DFT results

Q: What does ωB97M-V//ωB97X-D3(BJ) give for the gas-phase dissociation Ir(Me-amd)2⁺ → Ir(Me-amd)⁺ + Me-amd (Me-amd: N,N'-dimethylacetamidinato) (remark: not checked against measurements; a ground state's spin is unsure)?
A: The energy of dissociation at 0 K is 5.05 eV.

Q: What does rev-vdW-DF2 give for adsorbed cyclo-CH2CH2CHCHCH on the (321) surface of molybdenum (remark: this method missed its lab check)?
A: The formation energy relative to CH4(g) and H2(g) is 3.09 eV.